DFT (PBE) predicts that a neutral Ge monovacancy in β-Ge3N4 in P63/m (28-atom cell) has a theoretical max. energy gap near EF of 1.187 eV and a theoretical gap between the highest occupied and lowest unoccupied levels of 0.000 eV.

DFT (PBE) predicts that GeSi4C5 in P3m1 has a theoretical max. energy gap near EF of 1.594 eV and a theoretical gap between the highest occupied and lowest unoccupied levels of 1.594 eV.

DFT (LDA) gives neutral antisite Al on the In sublattice in orthorhombic In2AlN3 (indium aluminum nitride) in Imm2 (30-atom cell) a theoretical max. energy gap near EF of 0.882 eV and a theoretical gap between the highest occupied and lowest unoccupied levels of 0.882 eV.

DFT (LDA) gives monoclinic LaYNb2O8 (lanthanum yttrium niobium oxide) in C2 a theoretical max. energy gap near EF of 3.511 eV and a theoretical gap between the highest occupied and lowest unoccupied levels of 3.511 eV.

PBE0 gives a neutral I monovacancy in trigonal Sr2H3I in P-3m1 (24-atom cell) (remark: doubtful: a missing or small moment may come from starting with too little spin, or none) a theoretical max. energy gap near EF of 1.057 eV, a theoretical gap between the highest occupied and lowest unoccupied levels of 0.000 eV, a total spin magnetic moment of the cell of 0.000 Bohr magnetons and a max. atomic spin moment ms of 0.000 Bohr magnetons.

PBE0@PBE gives Cd-site Hg in trigonal MgCdZn2S4 (magnesium cadmium zinc sulfide) in P3m1 (1 in 4) a theoretical max. energy gap near EF of 3.225 eV and a theoretical gap between the highest occupied and lowest unoccupied levels of 3.225 eV.

revPBE gives a neutral Ga monovacancy in orthorhombic ScGaAlN3 (scandium gallium aluminum nitride) in Imm2 (30-atom cell) (remark: doubtful: the moment doesn't fit the electron count, so bands are partly filled on this k-mesh) a theoretical max. energy gap near EF of 1.715 eV and a theoretical gap between the highest occupied and lowest unoccupied levels of 0.000 eV.

DFT (r2SCAN) gives Li-site Mn in orthorhombic LiHS in Pmc21 (12.5% Mn) a theoretical max. energy gap near EF of 1.299 eV and a theoretical gap between the highest occupied and lowest unoccupied levels of 0.650 eV.